{"compound": "polar orthorhombic (Pca21) Hf0.25Zr0.75O2 with Ga on 6.25% of the cation sites and compensating vacancies on 1.56% of the O sites", "system": "stress-free, one quasi-random Zr23Hf7Ga2O63 cell, uniform polarization reversal with oxygen crossing the cation planes, through Pbcm", "method": "GGA-PBEsol", "remark": "not checked against measurements", "ferroelectric switching barrier [meV per formula unit]": 132.0, "end-point energy difference of the switching path (final minus initial) at fixed dopant arrangement [meV per formula unit]": 6.9, "spontaneous polarization P_s (half the switched charge along c) [μC/cm²]": 70.8}